CoNi2Ga4 (No. 139) by r²SCAN -> CIE L* 75, CIE a* -2, b* 3, chroma C* 4
VMnPtGa (No. 216) by r²SCAN -> CIE L* 76, CIE a* -1, b* 5, chroma C* 5
V4InAl (No. 123) by r²SCAN -> CIE L* 78, CIE a* -1, b* -1, chroma C* 1
Sr2Pt2Sn3 (C2/m) by r²SCAN -> CIE L* 79, CIE a* -3, b* 4, chroma C* 5
K2NaMgF6 (Fm-3m) by r²SCAN -> CIE L* 4, CIE a* 0.00, b* -11, chroma C* 11
Tl6PoO12 (R-3) by r²SCAN -> CIE L* 54, CIE a* -1, b* 2, chroma C* 2
CaZnGa3 (No. 107) by r²SCAN -> CIE L* 82, CIE a* 2, b* 2, chroma C* 3
Ca3Rh2Zn4 (No. 12) by r²SCAN -> CIE L* 81, CIE a* 0.00, b* 2, chroma C* 2